Simulation summary

PAt3 (R-3), at the lattice parameters of AsAt3 by r2SCAN+D3(BJ) -> bulk modulus 9 GPa
Mn2Mo2Cr3Ru (Pmmm) by BEEF-vdW (remark: doubtful) -> DOS within ~0.2 eV of EF 0.964 states/eV per atom, spin polarisation near the Fermi level 54.31 %, largest on-site spin moment 2.918 Bohr magnetons
COTe (R3m), under an applied pressure of 1 GPa by r²SCAN -> conduction-band effective mass 0.98 m₀
ZnN6 (C2), biaxial ε∥ = +0.8%, (010) plane by r²SCAN (remark: doubtful) -> conduction-band effective mass 1.32 m₀